Simulation summary

* magnesium oxide (MgO) (Fm-3m, cubic), magnesium-site palladium, charge -1, spin 1/2, about D4h symmetry, nucleus: Mg with 6 O at 2.09 to 2.13 Å, 2.95 Å from the atom with the most spin, mean of 4 alike: PBEsol on HSE06 geometries (remark: the isotropic part lacks core polarization) ²⁵Mg isotropic hyperfine coupling constant 0.57 MHz, anisotropic ²⁵Mg hyperfine coupling constant b (A∥ = a + 2b) -0.14 MHz
* θ-alumina (C2/m, monoclinic), aluminum-site hafnium paired with aluminum-site magnesium, charge -1, spin 1/2, on the Al site with 6 O at a mean 1.93 Å and the Al site with 6 O at a mean 1.93 Å, about C1 symmetry, nucleus: Mg with 6 O at 1.97 to 2.19 Å, part of the defect, 3.15 Å from the atom with the most spin: PBEsol on HSE06 geometries (remark: the isotropic part lacks core polarization) ²⁵Mg isotropic hyperfine coupling constant -0.01 MHz, anisotropic ²⁵Mg hyperfine coupling constant b (A∥ = a + 2b) -0.07 MHz